Within HSE06 on r2SCAN geometries, an O atom (bonded to 1 Ga and 3 Zn at 1.84 to 2.10 Å) in amorphous Ga-Zn oxide (Ga:Zn = 1:1) (defect-free, quenched sample 8) (remark: such values missed their lab check; a learned potential made the glass) is found to have a quadrupole coupling C_Q of ¹⁷O of -3.24 MHz.
Within DFT (r2SCAN), an O atom (bonded to 3 In and 1 Ga at 1.98 to 2.24 Å) in amorphous In-Ga oxide (In:Ga = 1:2) (defect-free, quenched sample 6) (remark: such values missed their lab check; a learned potential made the glass) is found to have a quadrupole coupling C_Q of ¹⁷O of 3.52 MHz and a field-gradient asymmetry η of 0.44.
An O atom (bonded to 2 In and 1 Ga; 3.81 Å from the defect) at interstitial H (charge -1; as H on metal; nearest metals Ga at 1.6 Å, In at 2.1 Å, Ga at 3.0 Å, Ga at 3.1 Å and Ga at 3.4 Å) in amorphous oxide of In and Ga in the atomic ratio 2:1 was studied in LAK on r2SCAN geometries (remark: such values missed their lab check; a learned potential made the glass; usually not the lowest form at this charge), where its quadrupole coupling C_Q of ¹⁷O equals 5.70 MHz.
An O atom (bonded to 2 Ga and 1 Zn; to 2 Ga without the defect; 3.46 Å from the defect) at an O vacancy holding one H (charge -1; as H on metal; the missing O was bonded to 2 Ga and 1 Zn; nearest metals Ga at 1.8 Å, Ga at 1.9 Å, Ga at 3.1 Å, Ga at 3.1 Å and Zn at 3.3 Å) in amorphous oxide of Ga and Zn in the atomic ratio 2:1 was studied in DFT (r2SCAN) (remark: such values missed their lab check; a learned potential made the glass; metals trap two of the electrons), where its quadrupole coupling C_Q of ¹⁷O equals 5.76 MHz and its field-gradient asymmetry η equals 0.15.
Within HSE06 on r2SCAN geometries, an O atom (bonded to 1 In, 1 Ga and 1 Zn; 2.54 Å from the defect) at an O vacancy (charge +2; the missing O was bonded to 2 In and 1 Zn; nearest metals In at 1.7 Å, In at 2.4 Å, Zn at 2.8 Å, Ga at 3.1 Å and Zn at 3.5 Å) in non-crystalline In–Ga–Zn oxide with [In]:[Ga]:[Zn] = 2:1:2 (remark: such values missed their lab check; a learned potential made the glass; the sign means little, as η is near 1) is found to have a quadrupole coupling C_Q of ¹⁷O of -5.20 MHz.
An O atom (bonded to 3 Ga; 2.61 Å from the defect) at interstitial H (charge +1; as a hydroxyl; nearest metals Ga at 2.3 Å, In at 2.6 Å, Ga at 2.7 Å, In at 2.9 Å and In at 2.9 Å) in amorphous oxide of In and Ga in the atomic ratio 1:5 was studied in HSE06 on r2SCAN geometries (remark: such values missed their lab check; a learned potential made the glass), where its quadrupole coupling C_Q of ¹⁷O equals 6.88 MHz.
Within DFT (r2SCAN), an O atom (bonded to 2 Ga and 1 Zn; 2.89 Å from the defect) at interstitial H (charge -1; as H on metal; nearest metals Ga at 1.7 Å, Zn at 1.7 Å, Ga at 3.0 Å, Ga at 3.1 Å and Ga at 3.2 Å) in amorphous oxide of Ga and Zn in the atomic ratio 5:1 (remark: such values missed their lab check; a learned potential made the glass; usually not the lowest form at this charge; includes a lasting rearrangement of the glass) is found to have a quadrupole coupling C_Q of ¹⁷O of 5.05 MHz and a field-gradient asymmetry η of 0.47.
An O atom (bonded to 4 In; 3.18 Å from the defect) at an O vacancy (charge +2; the missing O was bonded to 3 In; nearest metals In at 2.3 Å, In at 2.5 Å, In at 3.0 Å, In at 3.6 Å and In at 3.7 Å) in amorphous oxide of In and Zn in the atomic ratio 5:1 was studied in DFT (r2SCAN) (remark: such values missed their lab check; a learned potential made the glass; includes a lasting rearrangement of the glass), where its quadrupole coupling C_Q of ¹⁷O equals 3.46 MHz and its field-gradient asymmetry η equals 0.83.
An O atom (bonded to 1 Ga and 3 Zn; 2.93 Å from the defect) at interstitial H (charge -1; as a hydroxyl; nearest metals Zn at 2.3 Å, Zn at 2.3 Å, Zn at 2.4 Å, Zn at 2.4 Å and Zn at 2.5 Å) in amorphous oxide of Ga and Zn in the atomic ratio 1:5 was studied in LAK on r2SCAN geometries (remark: such values missed their lab check; a learned potential made the glass; it may ionize in a larger cell; metals trap two of the electrons, and in HSE06 such forms are almost never as stable as charge +1; includes a lasting rearrangement of the glass), where its quadrupole coupling C_Q of ¹⁷O equals 2.35 MHz.
An O atom (bonded to 1 In, 1 Ga and 1 Zn; to 2 In, 1 Ga and 1 Zn without the defect; 3.78 Å from the defect) at an O vacancy (charge 0; the missing O was bonded to 3 In and 1 Zn; nearest metals In at 1.9 Å, Zn at 1.9 Å, In at 2.1 Å, In at 3.2 Å and Zn at 3.5 Å) in non-crystalline In–Ga–Zn oxide with [In]:[Ga]:[Zn] = 3:2:1 was studied in LAK on r2SCAN geometries (remark: such values missed their lab check; a learned potential made the glass; it may ionize in a larger cell), where its quadrupole coupling C_Q of ¹⁷O equals 4.02 MHz.
An O atom (bonded to 2 Ga and 1 Zn; 2.84 Å from the defect) at an O vacancy holding one H (charge +1; as H on metal; the missing O was bonded to 1 In, 1 Ga and 1 Zn; nearest metals Ga at 1.9 Å, Zn at 1.9 Å, In at 2.2 Å, Ga at 3.5 Å and Ga at 3.5 Å) in amorphous InGaZnO4 cooled from the melt at 3 K/ps was studied in HSE06 on r2SCAN geometries (remark: such values missed their lab check; a learned potential made the glass), where its quadrupole coupling C_Q of ¹⁷O equals 5.48 MHz.
An O atom (bonded to 1 In and 3 Zn; 2.53 Å from the defect) at an O vacancy (charge +2; the missing O was bonded to 2 In and 2 Zn; nearest metals Zn at 2.1 Å, In at 2.2 Å, In at 2.3 Å, Zn at 2.4 Å and Zn at 3.2 Å) in non-crystalline In–Ga–Zn oxide with [In]:[Ga]:[Zn] = 5:1:6 was studied in LAK on r2SCAN geometries (remark: such values missed their lab check; a learned potential made the glass), where its quadrupole coupling C_Q of ¹⁷O equals 2.01 MHz.
Within LAK on r2SCAN geometries, an O atom (bonded to 4 Zn; 3.10 Å from the defect) at an O vacancy (charge 0; the missing O was bonded to 4 Zn; nearest metals Zn at 1.6 Å, Zn at 1.7 Å, Zn at 1.8 Å, Zn at 2.5 Å and In at 3.0 Å) in amorphous In-Zn oxide (In:Zn = 1:5) (remark: such values missed their lab check; a learned potential made the glass; it may ionize in a larger cell) is found to have a quadrupole coupling C_Q of ¹⁷O of 3.44 MHz.
An O atom (bonded to 4 In; 3.99 Å from the defect) at an O vacancy holding one H (charge +1; as H on metal; the missing O was bonded to 2 In and 1 Ga; nearest metals Ga at 1.8 Å, In at 2.1 Å, In at 2.6 Å, In at 3.2 Å and In at 3.7 Å) in non-crystalline In–Ga–Zn oxide with [In]:[Ga]:[Zn] = 3:1:1 was studied in HSE06 on r2SCAN geometries (remark: such values missed their lab check; a learned potential made the glass), where its quadrupole coupling C_Q of ¹⁷O equals 2.99 MHz.
An O atom (bonded to 1 In and 2 Ga; 2.36 Å from the defect) at an O vacancy holding one H (charge +1; as H on metal; the missing O was bonded to 2 In and 2 Ga; nearest metals Ga at 1.6 Å, In at 2.2 Å, In at 2.3 Å, Ga at 2.6 Å and Ga at 3.6 Å) in amorphous oxide of In and Ga in the atomic ratio 1:1 was studied in HSE06 on r2SCAN geometries (remark: such values missed their lab check; a learned potential made the glass), where its quadrupole coupling C_Q of ¹⁷O equals 5.63 MHz.
An O atom (bonded to 3 In; 2.63 Å from the defect) at an O vacancy (charge 0; the missing O was bonded to 4 In; nearest metals In at 1.7 Å, In at 2.4 Å, In at 2.5 Å, In at 2.8 Å and Zn at 3.7 Å) in amorphous oxide of In and Zn in the atomic ratio 2:1 was studied in DFT (r2SCAN) (remark: such values missed their lab check; a learned potential made the glass; includes a lasting rearrangement of the glass), where its quadrupole coupling C_Q of ¹⁷O equals 4.92 MHz and its field-gradient asymmetry η equals 0.06.